Calculated properties

PBEsol ΔSCF on r2SCAN+rVV10 geometries gives a Cl atom (bonded to Si; one of 2 alike) of intact adsorbed SiCl2 on pristine RuAl (110) facet (at a coverage of 1.00/nm²) (remark: its lab check passed, but had no case like this; at best metastable, as a reacted form is lower) a core-level Cl 2p3/2 binding energy (from the Fermi level, calibrated to one measured line) of 198.46 eV. HSE06 ΔSCF on r2SCAN+rVV10 geometries predicts that a Cl atom (bonded to Al of the surface) of reacted SiH2Cl2 (split into ClH2Si (on Al and N) and Cl (on Al)) on bare AlN(10-10) (coverage 1.08 per nm²) (remark: its lab check passed, but had no case like this; other products may be lower) has a core-level Cl 2p3/2 binding energy (from the vacuum level of the adsorbate-free surface, calibrated to one measured line) of 204.13 eV. PBEsol ΔSCF on r2SCAN+rVV10 geometries gives a Cl atom (bonded to Si; one of 4 alike) of intact adsorbed Si2Cl6 on bare α-Al2O3(0001) (coverage 0.73 per nm²) (remark: its lab check passed, but had no case like this; at best metastable, as a reacted form is lower) a core-level Cl 2p3/2 binding energy (from the vacuum level of the adsorbate-free surface, calibrated to one measured line) of 206.16 eV. PBEsol ΔSCF on r2SCAN+rVV10 geometries gives a Cl atom (bonded to Si) of intact adsorbed SiCl2 on bare Ru(0001) surface (at a coverage of 0.99/nm²) (remark: its lab check passed, but had no case like this; at best metastable, as a reacted form is lower) a core-level Cl 2p3/2 binding energy (from the Fermi level, calibrated to one measured line) of 198.72 eV. PBEsol ΔSCF on r2SCAN+rVV10 geometries gives a Cl atom (bonded to Si and Co of the surface; one of 2 alike) of reacted Cl2 (split into 2 × Cl (on Co and Si)) on (111)-oriented CoSi2 with a bare surface ending in the atomic planes Si, Co, Si (at a coverage of 0.91/nm²) (remark: its lab check passed, but had no case like this; other products may be lower) a core-level Cl 2p3/2 binding energy (from the Fermi level, calibrated to one measured line) of 198.81 eV. PBEsol ΔSCF on r2SCAN+rVV10 geometries predicts that a Cl atom (bonded to Si of the surface) of reacted BCl3 (split into BCl2 (on Si) and Cl (on Si)) on bare (100)-oriented silicon surface with asymmetric dimers in a primitive (2×2) pattern (at a coverage of 0.85/nm²) (remark: its lab check passed, but had no case like this; other products may be lower) has a core-level Cl 2p3/2 binding energy (from the vacuum level of the adsorbate-free surface, calibrated to one measured line) of 203.96 eV. HSE06 ΔSCF on r2SCAN+rVV10 geometries gives a Cl atom (bonded to Si; Cl-Si 2.15 Å) of intact adsorbed SiHCl3 on amorphous InGaZnO4 with 6.9 OH groups/nm² (at a coverage of 0.86/nm²) (remark: its lab check passed, but had no case like this; one small patch, and a learned potential made the glass; the surface is metastable, as it has a lower form; at best metastable, as a reacted form is lower; a bond of the surface opens) a core-level Cl 2p3/2 binding energy (from the vacuum level of the adsorbate-free surface, calibrated to one measured line) of 203.52 eV. PBEsol ΔSCF on r2SCAN+rVV10 geometries predicts that a Cl atom (bonded to Si of the surface) of reacted SiCl4 (split into Cl3Si (on N and Si) and Cl (on Si)) on clean (0001) surface of β-Si3N4 (at a coverage of 0.67/nm²) (remark: its lab check passed, but had no case like this; the surface is metastable, as it has a lower form; other products may be lower) has a core-level Cl 2p3/2 binding energy (from the vacuum level of the adsorbate-free surface, calibrated to one measured line) of 205.00 eV. PBEsol ΔSCF on r2SCAN+rVV10 geometries gives a Cl atom (bonded to 3 Mo of the surface) of reacted SiMe3Cl (split into C3H9Si (on O) and Cl (on Mo)) on Mo(110)-(2×1) with 0.5 ML of O in threefold hollow sites (at a coverage of 0.89/nm²) (remark: its lab check passed, but had no case like this; other products may be lower) a core-level Cl 2p3/2 binding energy (from the Fermi level, calibrated to one measured line) of 199.05 eV. r2SCAN ΔSCF on r2SCAN+rVV10 geometries gives a Cl atom (in Cl3H2Hf2O3; bonded to Hf; accepting an H bond from O; one of 3 alike) of the adsorbed product of the step Hf-O-H* + HfCl4 → Hf-O-HfCl3* + HCl (earlier: HfCl4 binds at O-H and loses Cl as HCl, then H2O replaces the grafted group's Cl with OH, releasing HCl (three times)) on (101) surface of α-cristobalite SiO2 with a single-silanol density of 4.9 nm⁻² (at a coverage of 0.61/nm²) (remark: its lab check passed, but had no case like this; the product may have lower forms) a core-level Cl 2p3/2 binding energy (from the vacuum level of the adsorbate-free surface, calibrated to one measured line) of 204.70 eV. HSE06 ΔSCF on r2SCAN+rVV10 geometries gives a Cl atom (in Cl3Ti; bonded to Ti, and to Hf of the surface) of reacted TiCl4 (split into Cl3Ti (on Hf and O) and Cl (on Hf)) on bare m-HfO2(001) surface (at a coverage of 0.95/nm²) (remark: its lab check passed, but had no case like this; the surface is metastable, as it has a lower form; other products may be lower) a core-level Cl 2p3/2 binding energy (from the vacuum level of the adsorbate-free surface, calibrated to one measured line) of 204.62 eV. RPBE ΔSCF on r2SCAN+rVV10 geometries predicts that a Cl atom (bonded to Hf, and to Cu of the surface) of intact adsorbed HfCp2Cl2 on bare Cu(111) surface (at a coverage of 1.14/nm²) (remark: its lab check passed, but had no case like this) has a core-level Cl 2p3/2 binding energy (from the Fermi level, calibrated to one measured line) of 198.92 eV. PBEsol ΔSCF on HSE06 geometries gives an added Cl atom (bonded to 1 C at 1.79 Å; 0.9 Å into the amorphous SiO2 from the interface at the Si face (0001) of 4H-SiC) at a C dangling bond (backed by three C, a C on a Si site of the top layer) with added Cl (charge 0; at the interface at the Si face (0001) of 4H-SiC) in a stack of model 4 of SiO2 on polar 4H-SiC surfaces (remark: atoms' shifts narrowly missed their lab check; one small model of the interface) a core-level Cl 2p3/2 binding energy (from the valence band maximum of 4H-SiC, calibrated to one measured line) of 197.89 eV. RPBE ΔSCF on r2SCAN+rVV10 geometries gives a Cl atom (in Cl2Si; bonded to Si, and to Ir of the surface) of reacted SiH2Cl2 (split into Cl2Si (on Ir) and 2 × H (on Ir)) on bare Ir(111) surface (at a coverage of 0.98/nm²) (remark: its lab check passed, but had no case like this; other products may be lower) a core-level Cl 2p3/2 binding energy (from the Fermi level, calibrated to one measured line) of 198.85 eV. r2SCAN ΔSCF on r2SCAN+rVV10 geometries gives a Cl atom (bonded to 3 Rh of the surface) of the adsorbed product of the step AlCl3 → AlCl2* + Cl* on bare Rh(111) surface (at a coverage of 1.01/nm²) (remark: its lab check passed, but had no case like this; the product may have lower forms) a core-level Cl 2p3/2 binding energy (from the Fermi level, calibrated to one measured line) of 198.56 eV. r2SCAN ΔSCF predicts that an added Cl atom (bonded to 1 Ti at 2.43 Å and 1 Hf at 2.64 Å with an angle of 119°; 2.3 Å into the amorphous HfO2 from the electrode's outer plane) at interstitial Cl (2.3 Å into the amorphous HfO2 from the electrode's outer plane) in a stack of amorphous HfO2 between TiN(001) electrodes with 5.2 more O per nm² (remark: atoms' shifts narrowly missed their lab check; one small model of the interface; the stack has a lower, rebuilt form; includes a wider rearrangement of the stack; the oxide's binding energies are probably too high) has a core-level Cl 2p3/2 binding energy (from the Fermi level, calibrated to one measured line) of 198.24 eV.